Simulation summary

| compound | theory | crystal density [g/cc] | signed distance to the hull of all other phases (positive above) [meV/atom] | E_coh [eV per atom] | measured |
|---|---|---|---|---|---|
| β-germanium(IV) nitride | r2SCAN meta-GGA | 5.27 | -155 | 4.56 | Ge3N4 (phase not stated): density = 5.25 g/cm³ (300 K) |